r²SCAN gives YScRh2 (space group P4/mmm) (remark: metallic, and in good metals electrons carry most of the heat) a bulk over shear modulus of 2.94, a longitudinal sound speed of 4.97 km/s, a transverse sound speed of 2.40 km/s, a mean sound speed of 2.70 km/s, a Debye temperature of 306 K and a minimum lattice thermal conductivity of 0.79 W/(m K). r²SCAN gives tetragonal intermetallic Sc2MgPd4In (space group P4/mmm) (remark: metallic, and in good metals electrons carry most of the heat) a bulk over shear modulus of 3.15, a longitudinal sound speed of 4.67 km/s, a transverse sound speed of 2.21 km/s, a mean sound speed of 2.48 km/s, a Debye temperature of 287 K and a minimum lattice thermal conductivity of 0.76 W/(m K). r²SCAN+rVV10 gives monoclinic Ba2InSbO (space group P2_1/m) a bulk over shear modulus of 1.96, a longitudinal sound speed of 3.32 km/s, a transverse sound speed of 1.83 km/s, a mean sound speed of 2.04 km/s, a Debye temperature of 191 K and a minimum lattice thermal conductivity of 0.39 W/(m K). r²SCAN predicts that triclinic AgOF (space group P-1) has a bulk over shear modulus of 5.76, a longitudinal sound speed of 2.66 km/s, a transverse sound speed of 1.00 km/s, a mean sound speed of 1.13 km/s, a Debye temperature of 137 K and a minimum lattice thermal conductivity of 0.43 W/(m K). r²SCAN+rVV10 predicts that trigonal GeSiTe3 (space group P-31m) (remark: metallic, and in good metals electrons carry most of the heat) has a bulk over shear modulus of 2.37, a longitudinal sound speed of 2.95 km/s, a transverse sound speed of 1.53 km/s, a mean sound speed of 1.71 km/s, a Debye temperature of 166 K and a minimum lattice thermal conductivity of 0.35 W/(m K). r²SCAN gives trigonal CaPd(PO4)2 (space group P-3) a bulk over shear modulus of 1.77, a longitudinal sound speed of 5.59 km/s, a transverse sound speed of 3.17 km/s, a mean sound speed of 3.53 km/s, a Debye temperature of 466 K and a minimum lattice thermal conductivity of 1.3 W/(m K). r²SCAN gives monoclinic intermetallic Mn2Fe (space group Cm) (remark: metallic, and in good metals electrons carry most of the heat) a bulk over shear modulus of 1.38, a longitudinal sound speed of 5.14 km/s, a transverse sound speed of 3.12 km/s, a mean sound speed of 3.45 km/s, a Debye temperature of 437 K and a minimum lattice thermal conductivity of 1.1 W/(m K). r²SCAN gives tetragonal intermetallic Pt3CuZn2 (space group P4/mmm) (remark: metallic, and in good metals electrons carry most of the heat) a bulk over shear modulus of 3.05, a longitudinal sound speed of 4.34 km/s, a transverse sound speed of 2.07 km/s, a mean sound speed of 2.33 km/s, a Debye temperature of 289 K and a minimum lattice thermal conductivity of 0.82 W/(m K). r²SCAN gives orthorhombic intermetallic CaYAl6 (space group Pmm2) (remark: metallic, and in good metals electrons carry most of the heat) a bulk over shear modulus of 1.66, a longitudinal sound speed of 6.25 km/s, a transverse sound speed of 3.61 km/s, a mean sound speed of 4.01 km/s, a Debye temperature of 438 K and a minimum lattice thermal conductivity of 1.0 W/(m K). r²SCAN predicts that Ti2Ni3PdAl2 (space group P-4m2) (remark: metallic, and in good metals electrons carry most of the heat) has a bulk over shear modulus of 3.20, a longitudinal sound speed of 6.09 km/s, a transverse sound speed of 2.86 km/s, a mean sound speed of 3.22 km/s, a Debye temperature of 406 K and a minimum lattice thermal conductivity of 1.2 W/(m K). r²SCAN gives orthorhombic intermetallic V6WRu (space group Amm2) (remark: metallic, and in good metals electrons carry most of the heat) a bulk over shear modulus of 4.08, a longitudinal sound speed of 5.76 km/s, a transverse sound speed of 2.48 km/s, a mean sound speed of 2.80 km/s, a Debye temperature of 350 K and a minimum lattice thermal conductivity of 1.1 W/(m K). r²SCAN gives monoclinic yttrium scandium selenide Y5ScSe6 (space group C2/m) (remark: metallic, and in good metals electrons carry most of the heat) a bulk over shear modulus of 2.28, a longitudinal sound speed of 4.83 km/s, a transverse sound speed of 2.54 km/s, a mean sound speed of 2.84 km/s, a Debye temperature of 296 K and a minimum lattice thermal conductivity of 0.68 W/(m K). r²SCAN predicts that hexagonal intermetallic YScPt4Ga2 (space group P-6m2) (remark: metallic, and in good metals electrons carry most of the heat) has a bulk over shear modulus of 3.15, a longitudinal sound speed of 4.18 km/s, a transverse sound speed of 1.98 km/s, a mean sound speed of 2.22 km/s, a Debye temperature of 253 K and a minimum lattice thermal conductivity of 0.66 W/(m K). r²SCAN predicts that monoclinic intermetallic BaSr4Pt (space group C2/c) (remark: metallic, and in good metals electrons carry most of the heat) has a bulk over shear modulus of 1.54, a longitudinal sound speed of 2.51 km/s, a transverse sound speed of 1.48 km/s, a mean sound speed of 1.64 km/s, a Debye temperature of 133 K and a minimum lattice thermal conductivity of 0.23 W/(m K). r²SCAN gives rhombohedral intermetallic SrPt2In (space group R-3m) (remark: metallic, and in good metals electrons carry most of the heat) a bulk over shear modulus of 2.17, a longitudinal sound speed of 3.21 km/s, a transverse sound speed of 1.72 km/s, a mean sound speed of 1.92 km/s, a Debye temperature of 198 K and a minimum lattice thermal conductivity of 0.44 W/(m K). r²SCAN predicts that PdAu6In2 (space group C2/m) (remark: metallic, and in good metals electrons carry most of the heat) has a bulk over shear modulus of 6.11, a longitudinal sound speed of 3.24 km/s, a transverse sound speed of 1.19 km/s, a mean sound speed of 1.35 km/s, a Debye temperature of 153 K and a minimum lattice thermal conductivity of 0.46 W/(m K).